Simulation summary

According to HSE, orthorhombic Sn2Ge6Se6TeS (#44) (remark: doubtful: the cell and its end members may not have kept one structure) has a SnGe3Se3Te–SnGe3Se3S mixing energy (Amm2 endmembers as reference) of 4.949 meV/atom.